Computed values

formula, symmetry, functional, formation energy [eV per atom]
Ti2TaRe3, P4/mmm, r2SCAN, -0.48
SrNd3Te4, No. 186, r2SCAN, -1.75
La3SbTe2, No. 71, r²SCAN+rVV10, -1.77
La2ScO3, No. 71, PBEsol, -2.94
ScGe2SbTe6, R3, r²SCAN+rVV10, -0.44
Cd4AsPI2, No. 7, r²SCAN+rVV10, -0.35
IrPt3Cu2Au2As, Amm2, r²SCAN+rVV10, -0.03
Pt2S5, No. 47, r²SCAN+rVV10, -0.07
rhombohedral Lu6MoO12, No. 148, r2SCAN, -3.53
GaPa3N6, No. 36, r²SCANh, -1.67
MgWC2, R-3m, r2SCAN, 0.24
tau-Co23B6, -, r2SCAN, -0.08